Calculated properties

InAlAsSb (P-4m2, no. 115), neutral Sb_Al, 32-atom cell, chemical potentials of the pure elements | DFT-r2SCAN | formation energy: 2.1 eV
Y5ZrSb6 (C2/m), neutral Zr-on-Y antisite (site 2 of 3), 36-atom cell, from the pure elements | DFT-r2SCAN | formation energy: 1.6 eV
MgV3O4F4 (Pm, no. 6), neutral Vac_O (site 1 of 4), 24-atom cell, chemical potentials of the pure elements | DFT-r2SCAN | formation energy: 5.8 eV
BaPdGe2 (R-3m, no. 166), neutral V_Ge, 52-atom cell, chemical potentials of the pure elements | MACE-MPA-0 (machine-learned potential) | formation energy: 1.1 eV